Simulation summary

Mg3GaC (space group Pm-3m) by RPBE => density of states N(E) averaged over approximately EF ± 0.2 eV 0.345 states/eV per atom, modulus of rigidity (Hill average) 38.72 GPa, Hill Young's modulus EH 95.50 GPa, elastic stiffness constant C11 114.0 GPa, elastic stiffness constant C12 32.51 GPa, elastic stiffness constant C44 37.42 GPa